Simulation summary

ordered Ba2Sb0.25P0.75 (Amm2, No. 38) by TM (remark: doubtful: it includes the strain energy of another functional's geometry) → mixing enthalpy with respect to I4/mmm Ba2Sb and I4/mmm Ba2P 17.20 meV atom⁻¹